Relaxed structures from a DFT study of La on Hf's site next to interstitial H in HfO2 (Pca21)

They can include metastable forms, forms that only their symmetry keeps from distorting, and reference structures, such as a clean host or a free molecule. Many lattices were held, and may come from another functional. Learned potentials proposed many of the starting structures, and made any amorphous part.

A supercell with the defect (1 H, 31 Hf, 1 La and 64 O atoms), relaxed in r2SCAN:
97
Lattice="10.4922 0 0 0 5.0301 10.1176 5.2461 -10.0602 0" pbc="T T T"
Hf 8.039 -6.202 0.017
Hf 13.297 -6.205 0.017
Hf 8.03 -1.174 0.001
O 11.775 -5.299 1.174
O 4.171 -4.984 1.189
O 1.341 -0.217 1.24
O 3.998 0.356 1.219
O 6.684 -5.21 1.267
O 9.263 -4.748 1.263
O 6.612 -0.188 1.255
O 9.216 0.268 1.255
O 3.338 -1.88 1.732
O 5.951 -7.932 1.807
O 5.88 -2.872 1.825
O 10.965 -2.84 1.817
O 11.17 -7.912 1.856
O 13.79 -7.164 1.877
O 8.54 -7.131 1.864
O 8.505 -2.091 1.872
H 10.264 -3.404 2.186
Hf 10.326 -6.187 2.526
Hf 7.651 -3.838 2.533
Hf 5.075 -1.096 2.49
Hf 10.248 -0.999 2.549
Hf 2.465 1.171 2.513
Hf 7.66 1.2 2.532
Hf 5.123 -6.255 2.557
La 13.108 -3.787 2.568
O 6.516 -5.239 3.788
O 9.1 -4.797 3.774
O 1.235 -0.19 3.781
O 6.471 -0.2 3.805
O 3.869 0.208 3.782
O 9.08 0.217 3.797
O 11.664 -5.277 3.874
O 3.99 -4.978 3.913
O 4.474 -2.234 4.257
O 9.779 -2.153 4.333
O 15.041 -7.27 4.373
O 9.785 -7.193 4.367
O 7.139 -2.871 4.371
O 7.169 2.142 4.38
O 1.931 2.152 4.359
O 12.347 -2.836 4.638
Hf 8.055 -6.199 5.038
Hf 13.285 -6.23 5.092
Hf 5.42 -3.886 5.068
Hf 10.646 -3.864 5.108
Hf 2.815 -1.154 5.088
Hf 8.033 -1.178 5.053
Hf 5.416 1.176 5.059
Hf 10.683 1.159 5.092
O 6.63 -5.246 6.311
O 9.24 -4.848 6.318
O 6.636 -0.21 6.325
O 11.894 -0.21 6.322
O 4.026 0.201 6.324
O 9.258 0.185 6.316
O 11.888 -5.245 6.359
O 14.499 -4.824 6.369
O 5.934 -2.875 6.886
O 8.559 -2.168 6.87
O 3.323 -2.14 6.915
O 0.692 2.134 6.93
O 5.942 2.147 6.894
O 3.313 2.876 6.892
O 8.567 2.856 6.896
O 11.132 -2.935 7.017
Hf 10.329 -6.198 7.583
Hf 15.554 -6.205 7.598
Hf 7.687 -3.864 7.564
Hf 12.949 -3.861 7.596
Hf 5.075 -1.175 7.601
Hf 10.315 -1.19 7.578
Hf 2.472 1.17 7.59
Hf 7.687 1.155 7.576
O 6.474 -5.213 8.824
O 9.122 -4.799 8.814
O 11.745 -0.214 8.792
O 3.854 0.208 8.848
O 9.1 0.188 8.832
O 11.733 -5.242 8.862
O 14.344 -4.846 8.866
O 6.486 -0.209 8.853
O 7.186 -2.873 9.414
O 4.555 -2.171 9.4
O 9.808 -2.115 9.445
O 7.189 2.147 9.415
O 4.55 2.875 9.391
O 9.787 2.866 9.417
O 12.454 -2.885 9.452
O 1.926 2.15 9.473
Hf 10.654 1.101 9.993
Hf 5.418 -3.862 10.089
Hf 10.679 -3.834 10.088
Hf 5.438 1.165 10.096
Hf 2.811 3.917 10.058

A supercell with the defect (1 H, 31 Hf, 1 La and 64 O atoms), relaxed in HSE06:
97
Lattice="10.4922 0 0 0 5.0301 10.1176 5.2461 -10.0602 0" pbc="T T T"
Hf 8.038 -6.206 0.023
Hf 13.298 -6.21 0.026
Hf 8.027 -1.177 0.01
O 11.788 -5.289 1.177
O 4.177 -4.988 1.198
O 1.353 -0.208 1.247
O 4.007 0.345 1.228
O 6.696 -5.198 1.268
O 9.278 -4.757 1.27
O 6.621 -0.18 1.262
O 9.227 0.258 1.262
O 3.355 -1.902 1.714
O 5.962 -7.919 1.794
O 11.18 -7.901 1.844
O 8.551 -7.141 1.849
O 5.894 -2.862 1.812
O 10.971 -2.836 1.814
O 13.8 -7.176 1.863
O 8.513 -2.103 1.859
H 10.271 -3.399 2.176
Hf 10.329 -6.189 2.533
Hf 7.654 -3.836 2.54
Hf 5.073 -1.103 2.497
Hf 2.465 1.175 2.52
Hf 7.659 1.203 2.539
Hf 5.122 -6.259 2.566
La 13.106 -3.792 2.578
Hf 10.246 -1.002 2.56
O 6.506 -5.23 3.791
O 9.089 -4.809 3.779
O 1.219 -0.173 3.785
O 6.458 -0.189 3.81
O 3.855 0.194 3.787
O 9.065 0.201 3.8
O 11.654 -5.267 3.878
O 3.981 -4.988 3.921
O 4.465 -2.247 4.246
O 7.169 -7.894 4.345
O 9.766 -2.163 4.323
O 15.032 -7.283 4.358
O 9.777 -7.204 4.352
O 7.128 -2.862 4.36
O 7.161 2.153 4.368
O 12.333 -2.819 4.617
Hf 8.056 -6.201 5.044
Hf 13.285 -6.235 5.102
Hf 5.418 -3.885 5.073
Hf 10.648 -3.859 5.113
Hf 2.814 -1.161 5.097
Hf 8.031 -1.184 5.061
Hf 5.415 1.179 5.066
Hf 10.684 1.165 5.1
O 6.642 -5.233 6.314
O 9.253 -4.857 6.322
O 6.649 -0.198 6.33
O 11.91 -0.195 6.324
O 4.04 0.19 6.33
O 9.271 0.174 6.321
O 11.901 -5.233 6.363
O 14.511 -4.834 6.378
O 5.943 -2.863 6.874
O 3.334 -2.153 6.902
O 8.568 -2.179 6.86
O 0.703 2.148 6.916
O 5.954 2.161 6.879
O 8.579 2.844 6.884
O 3.324 2.864 6.878
O 11.145 -2.922 7.001
Hf 10.33 -6.2 7.59
Hf 15.555 -6.208 7.608
Hf 7.688 -3.86 7.571
Hf 12.95 -3.859 7.605
Hf 5.076 -1.18 7.609
Hf 10.316 -1.195 7.584
Hf 2.474 1.174 7.598
Hf 7.687 1.159 7.583
O 6.464 -5.203 8.829
O 9.11 -4.809 8.82
O 11.731 -0.202 8.793
O 9.09 0.181 8.839
O 11.72 -5.23 8.868
O 14.333 -4.856 8.874
O 6.474 -0.197 8.856
O 3.841 0.195 8.854
O 7.177 -2.862 9.402
O 12.444 -2.873 9.441
O 4.547 -2.183 9.39
O 9.799 -2.126 9.432
O 7.177 2.16 9.401
O 4.54 2.863 9.374
O 9.777 2.855 9.404
O 1.915 2.161 9.459
Hf 10.651 1.101 9.997
Hf 5.418 -3.86 10.098
Hf 10.677 -3.83 10.099
Hf 5.437 1.168 10.105
Hf 2.812 3.912 10.066

A supercell with the defect (1 H, 31 Hf, 1 La and 64 O atoms), relaxed in PBEsol:
97
Lattice="10.4922 0 0 0 5.0301 10.1176 5.2461 -10.0602 0" pbc="T T T"
Hf 8.04 -6.202 0.016
Hf 13.299 -6.202 0.017
Hf 8.033 -1.174 0
O 11.779 -5.294 1.181
O 4.167 -4.978 1.198
O 1.345 -0.217 1.246
O 4 0.353 1.226
O 6.683 -5.211 1.274
O 9.268 -4.738 1.275
O 6.614 -0.188 1.259
O 9.217 0.269 1.259
O 3.338 -1.891 1.729
O 5.952 -7.932 1.804
O 5.885 -2.87 1.822
O 10.967 -2.845 1.815
O 11.172 -7.911 1.851
O 13.792 -7.163 1.874
O 8.543 -7.129 1.861
O 8.508 -2.09 1.872
H 10.232 -3.422 2.145
Hf 10.327 -6.185 2.526
Hf 7.649 -3.836 2.535
Hf 5.072 -1.096 2.489
Hf 10.25 -1.003 2.548
Hf 2.463 1.171 2.512
Hf 7.66 1.199 2.529
Hf 5.121 -6.253 2.556
La 13.1 -3.79 2.573
O 6.513 -5.237 3.795
O 9.098 -4.797 3.782
O 1.237 -0.191 3.787
O 6.472 -0.201 3.809
O 3.869 0.209 3.787
O 9.081 0.218 3.802
O 11.665 -5.276 3.878
O 3.986 -4.975 3.916
O 4.472 -2.235 4.251
O 9.777 -2.152 4.332
O 15.039 -7.268 4.37
O 9.785 -7.192 4.364
O 7.138 -2.871 4.371
O 7.169 2.142 4.376
O 1.929 2.152 4.355
O 12.345 -2.835 4.631
Hf 8.056 -6.198 5.037
Hf 13.287 -6.23 5.092
Hf 5.419 -3.885 5.067
Hf 10.645 -3.864 5.106
Hf 2.817 -1.154 5.086
Hf 8.036 -1.177 5.052
Hf 5.418 1.175 5.057
Hf 10.683 1.157 5.089
O 6.629 -5.248 6.317
O 9.239 -4.847 6.324
O 6.634 -0.211 6.33
O 11.893 -0.211 6.327
O 4.026 0.201 6.329
O 9.257 0.187 6.323
O 11.888 -5.245 6.362
O 14.499 -4.824 6.373
O 5.934 -2.876 6.886
O 8.56 -2.166 6.869
O 3.325 -2.14 6.91
O 0.693 2.133 6.926
O 5.944 2.147 6.89
O 3.316 2.876 6.887
O 8.569 2.857 6.895
O 11.133 -2.937 7.014
Hf 10.328 -6.196 7.581
Hf 15.554 -6.205 7.597
Hf 7.686 -3.865 7.563
Hf 12.948 -3.861 7.595
Hf 5.074 -1.174 7.601
Hf 10.314 -1.19 7.577
Hf 2.472 1.169 7.586
Hf 7.686 1.155 7.576
O 6.475 -5.213 8.83
O 9.124 -4.796 8.82
O 11.75 -0.218 8.797
O 9.1 0.189 8.839
O 11.734 -5.244 8.867
O 14.345 -4.845 8.871
O 6.487 -0.209 8.859
O 3.855 0.21 8.854
O 7.187 -2.872 9.412
O 12.456 -2.885 9.449
O 4.555 -2.169 9.399
O 9.809 -2.113 9.444
O 7.188 2.146 9.413
O 4.55 2.877 9.387
O 9.787 2.866 9.414
O 1.926 2.152 9.463
Hf 10.662 1.102 9.989
Hf 5.419 -3.863 10.088
Hf 10.682 -3.835 10.086
Hf 5.437 1.166 10.097
Hf 2.815 3.916 10.057

A supercell with the defect (1 H, 31 Hf, 1 La and 64 O atoms), relaxed in RPBE:
97
Lattice="10.4922 0 0 0 5.0301 10.1176 5.2461 -10.0602 0" pbc="T T T"
Hf 8.041 -6.2 0.008
Hf 13.296 -6.199 0.006
O 11.767 -5.303 1.174
O 4.153 -4.966 1.183
O 1.324 -0.229 1.229
O 6.601 -0.199 1.243
O 9.201 0.283 1.243
O 3.987 0.367 1.206
O 6.666 -5.226 1.263
O 9.248 -4.735 1.254
O 5.931 -7.953 1.829
O 5.858 -2.889 1.845
O 10.955 -2.859 1.84
O 3.297 -1.852 1.774
O 11.153 -7.928 1.87
O 8.522 -7.115 1.886
O 13.773 -7.142 1.897
O 8.492 -2.072 1.893
H 10.243 -3.428 2.196
Hf 5.121 -6.249 2.545
Hf 10.327 -6.185 2.517
Hf 7.647 -3.838 2.522
Hf 5.074 -1.093 2.481
Hf 10.25 -0.996 2.535
Hf 2.463 1.166 2.503
Hf 7.658 1.199 2.52
La 13.101 -3.788 2.551
O 6.528 -5.252 3.783
O 9.116 -4.777 3.765
O 1.255 -0.213 3.775
O 6.488 -0.215 3.795
O 3.887 0.229 3.775
O 9.099 0.24 3.79
O 11.682 -5.286 3.857
O 3.995 -4.956 3.892
O 4.496 -2.209 4.279
O 9.803 -7.17 4.389
O 15.06 -7.242 4.399
O 7.159 -2.889 4.389
O 9.802 -2.131 4.354
O 1.949 2.129 4.383
O 7.185 2.125 4.398
O 12.379 -2.87 4.658
Hf 8.054 -6.197 5.029
Hf 8.038 -1.174 5.041
Hf 5.418 1.173 5.049
Hf 13.286 -6.221 5.075
Hf 5.42 -3.883 5.059
Hf 10.648 -3.868 5.097
Hf 2.815 -1.153 5.074
Hf 10.684 1.155 5.08
O 6.613 -5.264 6.305
O 11.87 -5.262 6.347
O 9.224 -4.834 6.308
O 6.619 -0.226 6.315
O 11.875 -0.229 6.316
O 4.008 0.215 6.314
O 9.24 0.201 6.309
O 14.484 -4.81 6.353
O 5.916 -2.894 6.906
O 3.306 -2.119 6.936
O 8.542 -2.148 6.888
O 5.919 2.124 6.919
O 3.293 2.896 6.915
O 8.547 2.877 6.915
O 11.111 -2.956 7.035
O 11.165 2.111 6.954
Hf 10.325 -6.196 7.575
Hf 15.552 -6.203 7.584
Hf 7.686 -3.867 7.555
Hf 12.947 -3.861 7.58
Hf 5.073 -1.171 7.591
Hf 10.314 -1.187 7.567
Hf 2.47 1.166 7.579
Hf 7.686 1.153 7.565
O 6.488 -5.23 8.817
O 9.135 -4.786 8.807
O 6.502 -0.225 8.846
O 11.763 -0.232 8.791
O 3.87 0.227 8.84
O 9.112 0.201 8.822
O 11.748 -5.259 8.851
O 14.358 -4.83 8.852
O 7.202 -2.891 9.432
O 4.571 -2.149 9.42
O 7.208 2.127 9.437
O 4.567 2.898 9.421
O 9.807 2.887 9.437
O 12.474 -2.904 9.467
O 9.824 -2.096 9.464
O 1.948 2.131 9.496
Hf 10.659 1.104 9.986
Hf 5.418 -3.863 10.076
Hf 10.682 -3.837 10.071
Hf 5.438 1.163 10.085
Hf 2.812 3.918 10.055
Hf 8.034 3.86 10.107
